Relaxed structures from a DFT study of a free-standing (110) film of 6 cation layers cut from tetragonal (P42/nmc) ZrO2; indexed on a 3.6 × 3.6 × 5.2 Å cell, bare

They can include metastable forms, forms that only their symmetry keeps from distorting, and reference structures, such as a clean host or a free molecule. Many lattices were held, and may come from another functional. Learned potentials proposed many of the starting structures, and made any amorphous part.

A film (24 O and 12 Zr atoms), relaxed in r2SCAN+rVV10:
36
Lattice="5.0837 0 0 0 5.2038 0 0 0 29.4" pbc="T T F"
O 0.259 1.493 7.009
O 3.017 4.147 7.298
Zr 1.484 0.216 7.921
Zr 4.192 2.765 8.141
O 2.73 1.501 8.712
O 0.665 3.886 9.066
O 0.33 1.228 9.611
O 3.396 3.591 10.052
Zr 1.788 2.384 10.532
Zr 4.605 4.978 10.876
O 3.02 1.003 11.344
O 1.082 3.892 11.837
O 0.654 1.339 12.222
O 3.805 4.215 12.747
Zr 2.181 0.225 13.18
Zr 5.031 2.822 13.559
O 3.41 1.616 13.987
O 1.491 3.927 14.528
O 1.049 1.275 14.872
O 4.214 3.586 15.413
Zr 2.593 2.38 15.841
Zr 0.359 4.977 16.22
O 3.819 0.987 16.654
O 1.886 3.863 17.178
O 1.459 1.31 17.563
O 4.604 4.199 18.056
Zr 3.019 0.224 18.524
Zr 0.753 2.818 18.868
O 4.228 1.611 19.348
O 2.211 3.975 19.789
O 1.875 1.316 20.334
O 4.894 3.701 20.688
Zr 3.432 2.437 21.259
Zr 1.056 4.986 21.479
O 4.607 1.055 22.102
O 2.281 3.709 22.391
